Calculated properties

orthorhombic AlZnCsF6 in Imma was studied in r2SCAN, where its magnetization M equals 0.00 μB per atom. Within r2SCAN, tetragonal Bi4PbIn5 in I-4 is found to have a magnetization M of 0.00 μB per atom. Within r²SCAN+U, MnGeO2(OH)2 in Fdd2 is found to have a magnetization M of 0.00 μB per atom. U2As in Pnma was studied in r2SCAN, where its magnetization M equals 0.00 μB per atom.